formula, symmetry, system, method, result
sodium samarium telluride (NaSmTe2), #166, -, r²SCAN, average DOS within approximately ±0.4 eV of the Fermi level 1.074 states/eV per atom; near-EF spin polarization 63.80 %; maximum atom-resolved spin moment 5.168 μB
InGaAl2Sb2As2, #3, "SL with (m, n) = (1, 1)", r2SCAN+D3(BJ), average DOS within approximately ±0.4 eV of the Fermi level 0.334 states/eV per atom
ordered Al0.5In0.5B2, #47, "SL with (m, n) = (1, 1)", r²SCAN, average DOS within approximately ±0.4 eV of the Fermi level 0.146 states/eV per atom
Cr-Ru-Zn-Ga compound CrRu2ZnGa, #59, "SL with (m, n) = (2, 2)", r²SCAN, average DOS within approximately ±0.4 eV of the Fermi level 0.525 states/eV per atom; near-EF spin polarization 47.41 %; maximum atom-resolved spin moment 2.071 μB
Mn-Co-Fe compound MnCoFe2, #123, "SL with (m, n) = (3, 3)", r²SCAN, average DOS within approximately ±0.4 eV of the Fermi level 0.566 states/eV per atom; near-EF spin polarization 31.19 %; maximum atom-resolved spin moment 2.952 μB
Zr2CuAsP, #156, "SL with (m, n) = (2, 2)", AM05, average DOS within approximately ±0.4 eV of the Fermi level 0.435 states/eV per atom
HfFeIr2Co2Al2, P-4m2, -, r²SCAN, average DOS within approximately ±0.4 eV of the Fermi level 0.201 states/eV per atom; near-EF spin polarization 86.15 %; maximum atom-resolved spin moment 3.224 μB
Ti-Nb compound Ti3Nb, #59, -, r²SCAN, average DOS within approximately ±0.4 eV of the Fermi level 1.245 states/eV per atom